Simulation summary

CuPt-ordered InP0.5As0.5 (space group R3m) by GFN1-xTB (tight binding) → bulk modulus 60 GPa
Nb2CN (space group Pmm2), +1% equibiaxial strain in (100) by GGA-PBE → longest distance from N to its first shell of neighbours 2.280 Å, strain normal to the (100) plane -0.303 %
face-centered cubic Zr by GGA-PBE → density of states within about 0.2 eV of the Fermi level 1.417 states/eV per atom
MgTiO3 (space group C2/m), +4.5% biaxial (001) strain at constant perpendicular cell length by GGA-PBEsol → mean distance to the nearest neighbour 1.930 Å, shortest distance from O to its first shell of neighbours 1.778 Å, longest distance from O to its first shell of neighbours 2.548 Å
SnSiMoO6 (space group R3) by rev-vdW-DF2 → volume 11.4 Å³ per atom
VSnS4 (space group Cmmm) by PET-OMat-S (machine-learned potential) → lowest optical phonon at the zone centre (negative if imaginary) -40.02 cm⁻¹
MgIn2H8 (space group P-3m1) by rev-vdW-DF2 (remark: without LO-TO splitting) → top optical phonon 1872 cm⁻¹
MoReSe4 (space group P-6m2), fixed MoReS4 cell by r²SCAN → density of states at the Fermi level 0.492 states/eV per atom
defect chalcopyrite ZnGa2Se4, -1% equibiaxial strain in (001) by GGA-PBEsol → lowest optical phonon at the zone centre (negative if imaginary) 77.66 cm⁻¹, mean electronic relative permittivity 8.106, long-wavelength refractive index (mean over directions) 2.847
Ba2PbSnO6 (space group Fm-3m), under 6 GPa by GGA-PBEsol (remark: without LO-TO splitting) → top optical phonon 754 cm⁻¹
Fe (space group Im-3m), FM state by DFT-LDA → lattice constant a 2.750 Å, density 8.915 g/cm³, mean distance to the nearest neighbour 2.382 Å [expt.: Fe (Im-3m): a = 2.87 Å (approximate); Fe (α, Im-3m): density 7.87 g/cm³]
Ga7P6As (space group R3m) by GGA-PBE → lattice constant a 3.918 Å, lattice constant c 67.17 Å, density 4.178 g/cm³, mean distance to the nearest neighbour 2.389 Å